Calculated properties

| Crystal | Space group | Theory | Calculated minimum direct band gap [eV] |
|---|---|---|---|
| ordered Sr0.5Ca0.5Cu2O2 | #119 | TASK | 2.168 |
| Anh-B (Mg14Si5O24) | - | r2SCAN-L | 5.408 |